Mn3Si (Fm-3m) by DFT (LDA) → net magnetic moment μ 0.34 μB per atom
trigonal BaMnOsO6 (P312, No. 149), up-up-down spin configuration by DFT (PBEsol) (remark: doubtful) → net magnetic moment μ 0.08 μB per atom
hexagonal TiV3C2N2 (P-6m2, No. 187) by DFT (r2SCAN) → net magnetic moment μ 0.37 μB per atom
cubic MnCo2Pb (Fm-3m, No. 225), ε_[001] = +0.75%, uniaxial by DFT (PBEsol) → net magnetic moment μ 1.28 μB per atom